With r2SCAN, we obtain for MgInZrN<sub>3</sub> (space group Pm) a computed min. direct gap of 0.34 eV.
With r2SCAN, we obtain for WFe5Si2 (space group P-4m2) a mass density of 8.89 g/cc, an E<sub>coh</sub> per atom of 5.14 eV atom⁻¹ and a density of states at the Fermi level of 0.651 per eV per atom.